A (114)-oriented surface of Sc2Ni2Si [Immm] (spin-restricted) was studied in DFT-PBEsol, where its surface energy γ equals 1.71 J m⁻².

A (211)-oriented surface of σ-Ta11Pt4 was studied in DFT-r2SCAN, where its surface energy γ equals 2.93 J m⁻².

Within DFT-r2SCAN, a (210)-oriented surface of Sc2Au2Sn [P4/mbm] is found to have a surface energy γ of 1.23 J m⁻².

A (100)-oriented surface of MnFeCo2 [P4/mmm] was studied in DFT-r2SCAN, where its surface energy γ equals 2.61 J m⁻².

A (110)-oriented surface of PbSnTe2 [P4/mmm] was studied in r²SCAN+rVV10, where its surface energy γ equals 0.34 J m⁻².

Within r²SCAN+U, a (01-11)-oriented surface of Sc2In4O9 [P-3c1] is found to have a surface energy γ of 1.54 J m⁻².

Within r²SCAN+rVV10, a (010)-oriented surface of Nd8P4S3 [C2/m] is found to have a surface energy γ of 0.88 J m⁻².

A (010)-oriented surface of FeCo6Al3 [P21/m] was studied in DFT-r2SCAN, where its surface energy γ equals 2.35 J m⁻².